DFT results

compound	system	theory	remark	s-orbital spin population in the atom's PAW sphere [electrons]	α minus β p-electron population in the atom's PAW sphere [electrons]	spin-up minus spin-down d occupation in the atom's PAW sphere [electrons]
amorphous phase of InGaZnO4 (3 K/ps quench)	In atom (neighbours O at 2.09, 2.14, 2.15, 2.18 and 2.31 Å; nearest metal Ga at 3.06 Å; 2.05 Å from the defect) at an O vacancy (charge +1; the missing O was bonded to 2 In and 1 Zn; nearest metals In at 2.0 Å, In at 2.1 Å, Zn at 2.1 Å, Ga at 2.9 Å and Zn at 3.4 Å)	HSE06 on r2SCAN geometries	a learned potential made the glass; this form is never the stable one in HSE06	0.034	0.022	0.009